Calculated properties

With r2SCAN, we obtain for F substituting for Si in diamond cubic Si (Fd-3m) (1 in 32) a calculated maximum gap around the Fermi energy of 0.270 eV and a calculated energy gap between occupied and unoccupied states of 0.270 eV. Experiment gives undoped Si (diamond structure, Fd-3m) a band gap of 1.1 eV (0 K).
With N12, we obtain for RbNaPtAs$_2$ (rubidium sodium platinum arsenide) (Cmcm) a calculated maximum gap around the Fermi energy of 0.483 eV and a calculated energy gap between occupied and unoccupied states of 0.483 eV.